Calculated properties

r2SCAN+rVV10 gives a free-standing (110) film of 16 cation layers cut from polar orthorhombic (Pca21) ZrO2 (polar axis c, bare) (remark: not checked against measurements) a ⟨dM–O⟩ for surface μ_2-O of 2.01 Å, a Bader partial charge averaged over surface oxygen atoms bridging 2 cations of -1.26 e, a ⟨dM–O⟩ for surface μ_3-O of 2.12 Å and a Bader partial charge averaged over surface oxygen atoms bridging 3 cations of -1.32 e.
r2SCAN+rVV10 predicts that a freestanding (001)-oriented Hf0.5Zr0.5O2 thin film 2 cation layers thick, cut from the ferroelectric orthorhombic Pca2_1 phase (polar axis ∥ c, alternating Hf/Zr planes, relaxed in-plane cell, as-cut areas, clean, +/− faces from as-cut P) (remark: not checked against measurements; the film left that phase as it relaxed, and what it became depends on the search) has a mean d(M–O_2c) at the P⁺ surface of 1.95 Å, an average Bader charge of 2-fold coordinated O on the positive polar surface of -1.22 e, a mean d(M–O_4c) at the P⁺ surface of 2.22 Å and an average Bader charge of 4-fold coordinated O on the positive polar surface of -1.38 e.